First-principles data

compound  space group  system  functional  remark  result
freestanding rutile-type GeO2 (P42/mnm) nanosheet with (101) faces and a thickness of 6 cation layers  -  2×1, N-substituted faces, 1 × (2 N in place of 3 O) on each side per 46 Å² cell  r2SCAN+rVV10  not checked against measurements  film-interior average bond length of nitrogen bound to 4 cations 1.96 Å; mean Bader charge of N bound to 4 cations inside the film -1.53 e
monoclinic HfO2  -  Ca_Hf–N_O, charge +2, spin 1/2, on the O site with 3 Hf at a mean 2.08 Å, about C1 symmetry, nucleus: Ca with 6 O at 2.11 to 2.32 Å and 1 N at 2.49 Å, part of the defect, 2.49 Å from the atom with the most spin  PBEsol on HSE06 geometries  the isotropic part lacks core polarization  isotropic hyperfine coupling constant a_iso of ⁴³Ca -2.36 MHz; anisotropic ⁴³Ca hyperfine constant b (A∥ = a + 2b) -0.41 MHz
Na_i in amorphous Ti35Al15N50  -  seeded in the largest open-volume sites and relaxed, site-averaged  r2SCAN  a learned potential made the glass  QB(Na) at the TS of the lowest-Ea hop 0.81 e; Bader volume of Na at the transition state of the easiest hop 7.4 Å³; magnetic moment of Na at the saddle point of the jump with the lowest migration barrier 0 μ_B; nearest-neighbor distance of Na at the saddle point of the lowest-barrier hop 2.17 Å
hexafluorobutadiene adsorbed on bare Al(111)  -  coverage 0.91 per nm², intact  vdW-DF2  at best metastable, as a reacted form is lower in r2SCAN+rVV10  shortest adsorbate–surface C–Al distance 2.08 Å
Ge on Hf's site near the interface of monoclinic HfO2(001) on amorphous SiO2  -  0.5 Å into monoclinic HfO2 from interface 2, site bonded to 7 O  HSE06  one site in one model; this method missed its lab check  effective U for charge state -1 -0.81 eV
amorphous indium zinc oxide with an atomic In:Zn ratio of 5:1  -  O atom (bonded to 4 In; 3.32 Å from the defect) at interstitial H (charge -1; as H on metal; nearest metals In at 1.8 Å, In at 2.1 Å, In at 2.8 Å, In at 3.1 Å and In at 3.2 Å)  r2SCAN  such values missed their lab check; a learned potential made the glass; usually not the lowest form at this charge  C_Q(¹⁷O) 2.19 MHz; electric-field-gradient (EFG) asymmetry η 0.69
amorphous In-Ga-Zn oxide (In:Ga:Zn = 4:1:1)  -  O atom (bonded to 4 In; to 2 In and 1 Zn without the defect; 2.67 Å from the defect) at interstitial H (charge -1; as a hydroxyl; nearest metals Zn at 2.4 Å, In at 2.6 Å, In at 2.7 Å, In at 3.0 Å and In at 3.3 Å)  r2SCAN  not checked against measurements; a learned potential made the glass; metals trap two of the electrons, and in HSE06 such forms are almost never as stable as charge +1; includes a lasting rearrangement of the glass; without the cell's charged background, about 0.2 eV higher per unit of positive charge; with the core hole its sign may differ  initial-state O 1s core-level shift (CLS) from the mean O binding energy in the defect-free film -0.24 eV; initial-state ΔBE(O 1s) vs. the same atom without the defect 0.14 eV
a free-standing (110) film of 4 cation layers cut from rutile (P42/mnm) TiO2  -  2×1 cell, with 1 × (3 O replaced by 2 N) on each face per 38 Å² cell  one-shot HSE06 on r2SCAN+rVV10 orbitals and geometries  not checked against measurements; one-shot gaps come out too wide in this compound; the k-mesh can miss a band edge  average bulk-based EA of the two surfaces 3.43 eV
α-Al2O3(0001) (hydroxylated, bridging OH: 15.3 nm⁻²)  -  band of the C-C stretch of CH bonded to two C and Ru (mixed with the bend of CH bonded to two C and Ru; the lower in wavenumber of 2 such; 2 modes per cell) at the reacting site after the step O-H* + Ru(EtCp)2 → O-Ru(EtCp)* + EtCpH, A_cell = 1.4 nm²  PBEsol  such values missed their lab check in r2SCAN+rVV10; the product may have lower forms  mean harmonic wavenumber weighted by IR intensity 1361 cm⁻¹
H transfer from adsorbed HCHO to the surface, leaving adsorbed HCO, on Ru(0001) already bearing 1.9 MeCp ligands per square nanometer  -  lateral cell area: 1.59 nm²  harmonic transition-state theory on rev-vdW-DF2  this method missed its lab check on clean surfaces' barriers  log10 of the forward rate coefficient in s⁻¹ at 200 °C 11.7; log10 of the forward rate coefficient in s⁻¹ at 300 °C 11.9; log10 of the forward rate coefficient in s⁻¹ at 400 °C 12.1
monoclinic ZrO2  P21/c  Ge_Zr center, neutral charge state  HSE06  -  separation between germanium and its 7th closest neighboring oxygen atom 2.86 Å; Ge–O stretching force constant for the 7th nearest O atom -1.7 eV/Å²
amorphous indium zinc oxide with an atomic In:Zn ratio of 1:5  -  Zn atom (bonded to 5 O; to 4 O without the defect; 3.97 Å from the defect) at an O vacancy (charge +2; the missing O was bonded to 2 In and 2 Zn; nearest metals Zn at 2.3 Å, Zn at 2.4 Å, In at 2.4 Å, In at 2.7 Å and Zn at 2.9 Å)  HSE06 on r2SCAN geometries  such values missed their lab check; a learned potential made the glass  C_Q (e²qQ/h) of ⁶⁷Zn 30.4 MHz
amorphous multicomponent oxide with In, Ga and Zn cations in a mole ratio of 1:2:1  -  Ga atom (bonded to 4 O; 3.21 Å from the defect) at an O vacancy holding two H (charge +2; as one H on metal and a hydroxyl; the missing O was bonded to 2 In, 1 Ga and 1 Zn; nearest metals Zn at 2.0 Å, In at 2.2 Å, In at 2.3 Å, Ga at 2.5 Å and In at 3.4 Å)  r2SCAN  not checked against measurements; a learned potential made the glass; without the cell's charged background, about 0.2 eV higher per unit of positive charge; with the core hole its sign may differ  initial-state Ga 1s core-level shift (CLS) from the mean Ga binding energy in the defect-free film -0.04 eV; initial-state ΔBE(Ga 1s) vs. the same atom without the defect 0.09 eV
W  Im-3m  C_i at the pure edge dislocation, b = (1/2)⟨111⟩,, dislocation with b = 1/2⟨111⟩ lying along ⟨112⟩ in the (110) slip plane, defect–image distance 7.7 Å along the line  PBEsol  -  distance of the lowest-energy site from the dislocation core centre 1.5 Å
subsurface interstitial N under the stepped Mo(321) surface  -  the most weakly bound atom of an adsorbed layer of 10.8 N atoms/nm² (6 per cell), with the others left on the surface, most stable site 2.15 to 4.3 Å deep  r2SCAN+rVV10 on rescaled rev-vdW-DF2 geometries  the same calculation in rev-vdW-DF2 missed its lab check on pure metals; a whole plane shifted sideways, so it may depend on the slab's size  relative energy vs. surface N 1.28 eV
β-Si3N4(10-10) surface with 4.5 NH2 and 4.5 NH groups per nm²  -  Cl atom (bonded to Al; accepting an H bond from N; one of 3 alike) of intact adsorbed AlCl3, surface concentration Γ = 0.76 nm⁻²  HSE06 ΔSCF on r2SCAN+rVV10 geometries  not checked against measurements  Cl 2p3/2 core-electron binding energy shift (ΔCEBE) relative to Cl bound to Al in an isolated AlCl3 molecule -4.01 eV
halite-structure MgO with 4 Sc and 2 vacancies on the Mg sublattice per 16 formula units  -  lowest-energy ordering found, zero-stress cell, space group C2/m, pseudocubic lattice parameters a ≤ b ≤ c, single domain at 0 K under fixed strain  r2SCAN+rVV10 with PBEsol's Born charges and ε∞  not checked against measurements; r2SCAN+rVV10 misses the rise in permittivity seen in real (Be,Mg)O films  effective dielectric constant along the b axis over a ±1 MV/cm field range 13.0; induced dielectric polarization P_ind (E ∥ b, 1 MV/cm) 1.06 μC cm⁻²; stored energy density ∫E dP from 0 to 1 MV/cm along b 0.53 J/cm³
a shorted capacitor of tetragonal (P4mm) PbZr0.5Ti0.5O3 (001) between Ir(001) electrodes  -  17 cation planes thick, ending in PbO, ordered alloy, fcc Ir strained to fit the film, abrupt single-domain model  PBEsol on r2SCAN+rVV10 geometries  the same calculation in HSE06 missed its lab check  electron Schottky barrier height with polarization pointing away from the interface 1.17 eV; electron injection barrier at the electrode to which the polarization points 1.24 eV; hole Schottky barrier height with polarization pointing away from the interface 1.22 eV; p-type SBH (polarization into the interface) 1.15 eV
ZrSiO4  I41/amd  Ca_Si center  r2SCAN with HSE06 band edges + a polaron self-interaction correction  -  zero-phonon line (ZPL) for electron capture at q = -1 4.11 eV; dFC (electron capture, initial charge state -1) 1.62 eV; mean phonon energy of the q → q − 1 electron-capture transition with q = -1 77 meV; S (Huang–Rhys, lower bound) for e⁻ capture at q = -1 21.0; configuration-coordinate crossing-point barrier for electron capture by the -1 charge state 0.95 eV; free-to-bound emission linewidth at room temperature (electron capture in charge state -1) 0.88 eV
pristine (110) facet of InP  -  reaction Ga(C2H5)3(g) → Ga(C2H5)2* + C2H5* (dissociative adsorption; Ga(C2H5)2 goes to the P atom and C2H5 to the In atom) at two bonded surface atoms (bare In and bare P), lateral cell size 1.47 nm²  rev-vdW-DF2//r2SCAN+rVV10  r2SCAN+rVV10 missed its lab check on barriers; a higher saddle may lie on the way  activation energy Ea measured from the adsorbed state 0.42 eV; TS energy relative to isolated reactants -0.91 eV; reverse activation energy 0.42 eV
(101) surface of α-cristobalite SiO2 with 4.9 Q³ silanols/nm²  -  band of the bend of CH bonded to two C and Ru (mixed with the C-C stretch of CH bonded to two C and Ru; the highest in wavenumber of 6 such; 2 modes per cell) at the reacting site before the step O-Ru(C5H5)(CO)2* + H2O → O-Ru(OH)(CO)2* + CpH (earlier: RuCpEt(CO)2 binds at O-H and loses Et as C2H6), A_cell = 1.6 nm²  PBEsol  not checked against measurements  IR intensity per cell from the dynamic dipole normal to the surface 7.0 km/mol
Ge–N hydrolysis step in wet etching of surface-oxidized germanium nitride by aqueous acid (H3O⁺ on the GeF3-NHGe(OH)3 cluster)  -  1 M etchant, 3 more waters treated explicitly, associative channel  LC-ωPBE-D3(BJ)/SMD//B3LYP-D4  this method missed its lab check; probably too high, as the hydronium must stay beside the bond  maximum Gibbs energy rise from the reactants or any on- or off-path minimum to a later transition state at 25 °C 55.2 kJ/mol; per-bond log10 TST rate (rate in s⁻¹) for 1 M etchant at T = 25 °C 3.1
amorphous multicomponent oxide with In, Ga and Zn cations in a mole ratio of 1:4:1  -  O atom (neighbours Ga at 1.93 Å (which has 5 O), Zn at 1.98 Å (4 O), Ga at 1.98 Å (5 O), Ga at 2.05 Å (5 O)), undefected host, quenched structure no. 7, broadening width 1 eV, energies corrected to reproduce the experimental peak in ZnO  r2SCAN with a full core hole  not checked against measurements; a learned potential made the glass  peak absorption cross section at the oxygen K edge (1st peak out of 2) 1.35 Mb; peak absorption cross section at the oxygen K edge (2nd peak out of 2) 0.98 Mb
C  Fd-3m  C vacancy at the Frank partial of interstitial type, Burgers vector 1/3⟨111⟩, line along ⟨110⟩, fault plane (111), core structure: 5/7 ring, with every atom fourfold, one defect per 10.1 Å of line  r2SCAN  not checked against measurements  core-site defect level (0/-1) above bulk Ev 2.98 eV; ε(+1/0) − E_VBM in the bulk 0.39 eV; ε(0/-1) − E_VBM in the bulk 1.81 eV; ε(-1/-2) − E_VBM in the bulk 4.19 eV
O-vacancy defect near the SiO2–4H-SiC(1-100) interface  -  d = 0.4 Å from interface 1 into a-SiO2, local coordination 2 × Si  HISS  one site in one model; a metastable level in HSE06; the same calculation in HSE06 missed its lab check  thermodynamic charge-state transition energy (+2/+1) measured from the valence band top of 4H-SiC 0.98 eV; thermodynamic charge-state transition energy (+1/0) measured from the valence band top of 4H-SiC 0.42 eV
Co  P63/mmc  free-standing (10-10) slab, 1.7 nm thick,, slab of 16 atomic layers cleaved to leave Co 0.71 Å above the underlying plane on each face  RPBE on rescaled PBEsol geometries  -  maximum atomic magnetic moment 1.82 μ_B; minimum local magnetic moment (negative if antiparallel to the largest) 1.65 μ_B; Σμ_i over all atoms in the 16-atom cell 27.02 μ_B
titanium nitride TiN  Fm-3m  random substitution of titanium by copper, defect-to-lattice-site ratio 12.0:100, corresponding to 24% of the titanium positions  PBEsol  -  density ρ 5.74 g cm⁻³; volume change relative to the perfect crystal with the same number of lattice sites (uncertainty at least 0.5 percentage points) 1.8 %
rutile GeO2 (P42/mnm) with a 2.08% Cl fraction on the O sublattice (1.5×10²¹ cm⁻³)  -  periodic charge-neutral doping, pristine r2SCAN lattice constants, SOC not included  r2SCAN  the same calculation in HSE06 missed its lab check  EF relative to the VB edge 3.700 eV; increase in the optical gap ΔEg,opt 1.483 eV; electron optical mass 0.495 m₀; ħω_p 2.04 eV
CuAu-I ordered In0.5Ga0.5As  -  Pt_i center, chemically ordered alloy, most stable configuration on the diffusion path  r2SCAN  a rival form or path lies close; not checked against measurements  V_rel (q = 0) 19.8 Å³
4H-SiC  -  P_C–O_i, 4H polytype, charge 0, spin 1/2, on the quasi-cubic site of C, about C1 symmetry, nucleus: C with 4 Si at 1.84 to 1.89 Å, 1.87 Å from the atom with the most spin  HSE06  this charge is never the stable one; probably depends on the cell's size; sensitive to the k-mesh; rough, as it's sensitive to the k-mesh  A_iso(¹³C) 55.2 MHz; anisotropic ¹³C HFC A_aniso (A∥ = A_iso + 2A_aniso) 0.75 MHz
bare GaN(10-10)  -  N atom (bonded to 2 C and Sn; one of 2 alike) of intact adsorbed Sn(NMe2)4, coverage 1.01 per nm²  r2SCAN ΔSCF on r2SCAN+rVV10 geometries  not checked against measurements  N 1s core-electron binding energy shift (ΔCEBE) relative to N attached to 2 C and one Sn in gaseous Sn(N(CH3)2)4 -0.36 eV; initial-state N 1s CLS (ref.: N bonded to 2 C and Sn in gas-phase Sn(NMe2)4) 0.73 eV; final-state (screening) part of the N 1s shift relative to N bonded to 2 C and Sn in gaseous Sn(NMe2)4 -1.09 eV
gas-phase reaction Ru(C2H5)Cp(CO)2 + Si(CH3)(OSiH3)3 → Ru(CH3)Cp(CO)2 + Si(OSiH3)3(CH2CH3)  -  second reactant: a molecular model of a methyl; surface modeled: a low-k organosilicate  transition-state theory with Eckart tunneling on PW6B95-D3(BJ)//ωB97X-D3(BJ)  not checked against measurements; part of the path wasn't followed, so the barrier may be higher; another path may be far faster  common logarithm of the high-pressure limiting rate coefficient in cm³ molecule⁻¹ s⁻¹ at 100 °C -56.6; common logarithm of the high-pressure limiting rate coefficient in cm³ molecule⁻¹ s⁻¹ at 200 °C -48.3; common logarithm of the high-pressure limiting rate coefficient in cm³ molecule⁻¹ s⁻¹ at 300 °C -42.9; common logarithm of the high-pressure limiting rate coefficient in cm³ molecule⁻¹ s⁻¹ at 400 °C -39.0